Simulation summary

bare C54 TiSi2(001) surface, reaction Hf(NMe2)4 → C8H23HfN4* + H* (by C-H scission; Hf(NMe2)4 = tetrakis(dimethylamido)hafnium) at a full inhibitor layer of butanal (bound by butanal → C4H7O* + H*; 3.8 per nm²), less one molecule per cell,, simulation cell cross-section 1.57 nm²; r2SCAN+rVV10 (remark: not checked against measurements; the inhibitors move aside, over an unknown barrier; the slab has a lower form); transition-state energy relative to the separated reactants 0.26 eV; activation barrier from the adsorbed state 1.28 eV; ΔETS, inhibited minus uninhibited surface, each at its best site 2.72 eV
hydroxylated m-ZrO2(-111) with 4.5 × 10¹⁴ bridging OH/cm², methoxo(methyl)bis(methylcyclopentadienyl)hafnium adsorbed, simulation cell cross-section 1.33 nm²; ωB97M-V//r2SCAN+rVV10 (remark: not checked against measurements; includes a rearrangement of the surface); molecular ΔE_ads (negative for binding) -1.85 eV
B4C [Cm], Cl on C's site, on the 2a site with 4 B neighbours at a mean 1.56 Å; HSE06; closest chlorine–boron distance, charge state +3 1.77 Å; off-center displacement of Cl (charge state +3) 0.10 Å; closest chlorine–boron distance, charge state +2 1.83 Å; off-center displacement of Cl (charge state +2) 0.22 Å; closest chlorine–boron distance, charge state +1 1.83 Å; off-center displacement of Cl (charge state +1) 0.24 Å
attack by HF2⁻(aq) on the SiON model cluster Si(NH2)(OH)2-OSiH3 with rupture of the Si–O bond, 3 extra explicit H2O, [etchant] = 1 M, associative pathway; r2SCAN-D4/SMD//B3LYP-D4 (remark: this method missed its lab check); relative Gibbs energy of the post-reaction complex (25 °C, separated reactants as zero) -25.1 kJ mol⁻¹
electron-attachment-induced dissociation of gaseous PdI into Pd⁻ and a neutral iodine atom; CCSD(T)//ωB97X-D3(BJ) (remark: not checked against measurements; includes a large, rough spin-orbit shift); thermochemical threshold Eth(0 K) 1.49 eV
Rh(EtCp)(cod) adsorbed on Rh(111) precovered with 1.3 (EtCp) per nm², 1.57 nm² cell, cod: 1,5-cyclooctadiene; rev-vdW-DF2 (remark: this method missed its lab check on clean surfaces); adsorption energy E_ads (negative = bound) -1.28 eV; shift in adsorption energy vs. the clean surface (positive if weaker) 0.28 eV
production of NH2⁻ plus Hf(NH2)2 by dissociative attachment of a free electron to vapor-phase Hf(NH2)3; PBE0-D3(BJ)//ωB97X-D3(BJ) (remark: not checked against measurements; the spin-orbit correction may lower a closed shell slightly too much); thermochemical threshold Eth(0 K) 3.85 eV
amorphous In-Ga-Zn oxide (In:Ga:Zn = 3:1:2), Zn atom (bonded to 4 O; 3.67 Å from the defect) at an O vacancy (charge +2; the missing O was bonded to 2 In and 2 Zn; nearest metals Zn at 1.9 Å, In at 2.2 Å, In at 2.3 Å, Zn at 2.5 Å and In at 3.6 Å); LAK on r2SCAN geometries (remark: such values missed their lab check; a learned potential made the glass); ⁶⁷Zn C_Q -14.4 MHz
c-boron nitride, P interstitial, charge state +3; PBEsol (remark: from a small supercell, whose images affect the defect strongly); on-site spring constant k_min of phosphorus in the most compliant direction 40.6 eV/Å²; P self-force constant in the principal direction of intermediate stiffness 51.2 eV/Å²; on-site force constant of P along the stiffest direction 51.2 eV/Å²
O + In system (two neutral atoms in free space), zero of energy at infinitely separated atoms, lowest electronic state obtained; scalar-relativistic CCSD(T) (remark: not checked against measurements); pair interaction energy at an interatomic distance of 1.8 Å -3.329 eV
NH3(ads) on Ru(10-11); RPBE//rev-vdW-DF2 (remark: the same calculation in rev-vdW-DF2 missed its lab check on binding energies); harmonic free energy of adsorption at 10 Pa and 200 °C 0.38 eV; harmonic free energy of adsorption at 10 Pa and 300 °C 0.59 eV; harmonic free energy of adsorption at 10 Pa and 400 °C 0.80 eV
La-substituted m-phase HfO2 (P21/c) with a La cation fraction of 6.25% and a compensating O-vacancy fraction of 1.56%, lattice-matched to the polar phase's (111) plane under +2% biaxial strain, own minimum-energy orientation, cation disorder from a single Hf30La2O63 SQS; r2SCAN (remark: not checked against measurements); orientationally averaged static dielectric constant, clamped cell 19.5; out-of-plane static permittivity at fixed strain, long axis about 55° and twofold axis about 55° from the film normal, with the normal inside the obtuse monoclinic angle 20.1; mean optical dielectric constant 4.66; lowest principal static dielectric constant at constant strain 16.4; middle eigenvalue of the static dielectric tensor at fixed strain 20.3; largest principal static dielectric constant at fixed strain 21.7
an isolated pair of neutral Ir atoms, lowest electronic state found, head-on collision, by centre-of-mass energy; scalar-relativistic Hartree-Fock (remark: not checked against measurements); classical turning point at 1000 eV 0.775 Å; classical turning point at 3000 eV 0.587 Å
4H-SiC(0001), with one OH on each top Si atom, etch step (*C)3Si(OH) + HCl(g) → (*C)3SiCl + H2O(g) (HCl replacing OH), 0.98 nm² cell; r2SCAN+rVV10 (remark: not checked against measurements; on the hexagonally stacked one of this polytype's two terraces); initial-state adsorption energy Ead (negative for binding) -0.34 eV; reaction energy from separated reactants to separated products 0.41 eV; adsorbed product complex energy with respect to the isolated reactants -0.08 eV; desorption energy of the gas-phase product 0.50 eV
the gas-phase dissociative ionization e⁻ + AlClBr2 → AlClBr⁺ + Br + 2 e⁻; ωB97M-V//ωB97X-D3(BJ) (remark: not checked against measurements); thermochemical threshold Eth(0 K) 11.80 eV
wurtzite zinc monoxide, Ga-for-Zn substitution next to a vacancy on the Zn sublattice, charge state -1; r2SCAN (remark: such values missed their lab check); O 1s XPS binding energy shift from the pristine host (initial-state approximation, one atom 1.3 Å away from the defect center) -0.80 eV; O 1s XPS binding energy shift from the pristine host (initial-state approximation, one atom 2.1 Å away from the defect center) 0.21 eV; initial-state EB(defective) − EB(pristine) for O 1s, averaged over 2 atoms 2.7 Å from the defect center -1.52 eV; initial-state EB(defective) − EB(pristine) for O 1s, averaged over 2 atoms 3.1 Å from the defect center 0.24 eV; O 1s XPS binding energy shift from the pristine host (initial-state approximation, one atom 3.7 Å away from the defect center) -1.51 eV
CuAu-I ordered InGaAs2 [P-4m2], C on As's site next to interstitial H, In and Ga in alternate (001) planes (the real alloy is mostly random), charge 0, atom: As with 2 Ga at 2.41 to 2.51 Å and 2 In at 2.65 to 2.66 Å, 3.4 Å from the defect; HSE06 ΔSCF on r2SCAN geometries (remark: such values missed their lab check; one k-point can split like atoms by about 0.3 eV); As 3d core-level shift (CLS) referenced to the ideal bulk crystal 0.22 eV
AlMe3 adsorbed on Si0.5Ge0.5(100), with OH on each dimer's Si and H on its Ge, on alternate sides of the row, adsorbed as the whole molecule, 0.82 per square nanometre; RPBE-D3//r2SCAN+rVV10 (remark: not checked against measurements; one random arrangement of the alloy; at best metastable, as a reacted form is lower in r2SCAN+rVV10); adsorption energy referenced to half a gas-phase Al2Me6 dimer -0.76 eV
the aqueous cleavage of the Si-N bond of Si(NH2)3-NHSiF3 (a cluster model of silicon nitride) by HF, 3 further explicit waters, etchant at 1 mol/L, associative path; LC-ωPBE-D3(BJ)/SMD//B3LYP-D4 (remark: this method missed its lab check; in ωB97M-V/SMD it lies below a neighboring minimum, so is no barrier from that side); Gibbs energy ΔG at 25 °C of transition state 2 (2 hydrogen transfers) referenced to infinitely separated reactants -20.8 kJ mol⁻¹
nonpolar o-phase (Pbcn) HfO2 (100) film with 6 layers of metal ions and vacuum on both sides, indices based on a 4.9 × 5.7 × 5.2 Å unit cell, bare surfaces; r2SCAN+rVV10 (remark: not checked against measurements); surface energy (mean of both faces) 2.3 J m⁻²; ΔE vs. bulk monoclinic (P21/c) 845.7 meV per cation; polymorph energy of the bulk from which the slab was cut, measured from the monoclinic (P21/c) bulk 120.4 meV per cation; absolute vacuum-level difference between the two surfaces 0.00 eV
fcc iridium (111) junction with a 7-atomic-plane Ta-terminated rock-salt TaN(111) liner, lowest layer named first, shared in-plane supercell holding 4:3:4 surface cells, peak strain 0.7%, angle between close-packed rows across the lower interface 30°, across the upper 30°, metal on the two sides in twinned orientations; r2SCAN (remark: an idealized interface); interlayer spacing between the lower Ir and the TaN 2.22 Å; shortest Ir–N interatomic distance at the lower Ir/TaN interface 3.58 Å; shortest Ir–Ta interatomic distance at the lower Ir/TaN interface 2.47 Å
alpha-aluminum(III) oxide, Cu interstitial, energetically preferred configuration in each charge state; r2SCAN (remark: not checked against measurements); trap level Et − Ev (3+/2+) 0.47 eV; dε(+3/+2)/dP, referenced to the VBM -15 meV/GPa; pressure coefficient of the energy separation from the (+3/+2) level up to the CBM 65 meV/GPa
an isolated pair of neutral Ar and Fe atoms, lowest electronic state found, spin-unrestricted; scalar-relativistic r2SCAN; total spin squared ⟨S²⟩ at an interatomic distance of 1.1 Å 2.01; total spin squared ⟨S²⟩ at an interatomic distance of 1.2 Å 2.01; total spin squared ⟨S²⟩ at an interatomic distance of 1.3 Å 2.01; total spin squared ⟨S²⟩ at an interatomic distance of 1.4 Å 2.01; total spin squared ⟨S²⟩ at an interatomic distance of 1.5 Å 2.02; total spin squared ⟨S²⟩ at an interatomic distance of 1.6 Å 2.28
aqueous Si-Ge scission with HF2⁻ as the etching species (SiF3-GeH3 cluster for SiGe), 3 extra explicit H2O, [etchant] = 1 M, associative pathway; ωB97M-V/C-PCM//B3LYP-D4 (remark: this method missed its lab check); G(reactant complex) − G(separated reactants) at 25 °C 22.3 kJ mol⁻¹; Gibbs free energy change at 25 °C from the separated reactants to transition state 1 (Si-F bond-forming step) 24.9 kJ mol⁻¹; relative free energy ΔG of the adduct IM1 at 25 °C (separated reactants taken as zero) -12.3 kJ mol⁻¹; Gibbs free energy of TS2 (Si–F bond formation with H transfer) relative to the separated reactants at 25 °C 3.1 kJ mol⁻¹; G(INT2, adduct) − G(separated reactants) at 25 °C -6.8 kJ mol⁻¹; TS3 free energy vs. free reactants (Si-Ge bond rupture, 25 °C) 33.4 kJ mol⁻¹
cyclic surface species cyclo[CH2CH2CH2CHCH] on the mixed cobalt/silicon-terminated CoSi2(110) face; r2SCAN+rVV10//rev-vdW-DF2 (remark: the same calculation in rev-vdW-DF2 missed its lab check); adsorption energy E_ads (negative = bound) -1.55 eV; formation energy ΔEf with respect to gaseous CH4 and H2 3.88 eV
the gas-phase reaction MoOF4 + SiF(OSiH3)3 → Mo(OSi(OSiH3)3)F5, second reactant: a molecular model of a fluoride; surface modeled: silica; ωB97M-V//ωB97X-D3(BJ) (remark: not checked against measurements); enthalpy change from reactants to products at 298 K 40.4 kJ mol⁻¹; ΔGr at 1 bar and 100 °C 104.1 kJ mol⁻¹; ΔGr at 1 bar and 200 °C 121.8 kJ mol⁻¹; ΔGr at 1 bar and 300 °C 139.5 kJ mol⁻¹; ΔGr at 1 bar and 400 °C 157.1 kJ mol⁻¹
the gas-phase dissociative ionization e⁻ + BClBr → BCl⁺ + Br + 2 e⁻; B2GP-PLYP-D3(BJ)//ωB97X-D3(BJ) (remark: not checked against measurements); thermochemical threshold Eth(0 K) 12.50 eV
bare W(110) slab, reaction Ta(NMe2)5 → Ta(NMe2)4* + NMe2* (Ta(NMe2)5 = pentakis(dimethylamido)tantalum) at a full inhibitor layer of acetylacetone (enol) (bound by Hacac → C5H7O2* + ½ H2; 2.7 per nm²), 1.48 nm² periodic slab, gas held at 10 Pa; transition-state theory on optB88-vdW//r2SCAN+rVV10 (remark: not checked against measurements; from a constrained structure, not a true saddle; the final products' energy is unknown; with estimated vibrations); log10 of the net rate per site in s⁻¹ at 150 °C, for this reaction in the absence of competing ones -56.1; log10 of the net rate per site in s⁻¹ at 250 °C, for this reaction in the absence of competing ones -46.6; log10 of the net rate per site in s⁻¹ at 350 °C, for this reaction in the absence of competing ones -40.1
free-standing rock-salt (Fm-3m) GaN(100) slab with 12 cation layers, nothing adsorbed on either face; r2SCAN+rVV10 (remark: not checked against measurements); eff. coordination no., cation layer 1 from the surface, avg. of both faces 5.0; eff. coordination no., cation layer 2 from the surface, avg. of both faces 6.0; eff. coordination no., cation layer 3 from the surface, avg. of both faces 6.0; eff. coordination no., cation layer 4 from the surface, avg. of both faces 6.0; eff. coordination no., cation layer 5 from the surface, avg. of both faces 6.0; eff. coordination no., cation layer 6 from the surface, avg. of both faces 6.0
a-InGaZnO (In:Ga:Zn = 2:3:1), O atom (bonded to 3 Ga and 1 Zn; to 2 Ga and 1 Zn without the defect; 3.88 Å from the defect) at an O vacancy holding one H (charge -1; as H on metal; the missing O was bonded to 1 In and 2 Ga; nearest metals Ga at 1.6 Å, Ga at 2.2 Å, In at 2.5 Å, Ga at 2.7 Å and Ga at 3.5 Å); HSE06 on r2SCAN geometries (remark: such values missed their lab check; a learned potential made the glass; it may ionize in a larger cell; metals trap two of the electrons, and in HSE06 such forms are almost never as stable as charge +1; the sign means little, as η is near 1); ¹⁷O QCC (C_Q) 2.44 MHz
reaction Al(C2H5)2* + TiCpCl3* → Al(C2H5)2Cl* + TiCpCl2* on Al-terminated Al3Ti(110); harmonic transition-state theory on RPBE//rev-vdW-DF2; log10 of the site-normalized backward rate constant in s⁻¹ at unit coverages, 300 °C 4.7
gas-phase reaction AuCl(PF3) → AuCl + PF3; a collision-limit estimate on CCSD(T)//PBE0-D3(BJ) (remark: not checked against measurements); log10 of the upper limit to the high-pressure-limit rate constant (s⁻¹) at 200 °C -6.7; log10 of the upper limit to the high-pressure-limit rate constant (s⁻¹) at 300 °C -2.3; log10 of the upper limit to the high-pressure-limit rate constant (s⁻¹) at 400 °C 0.7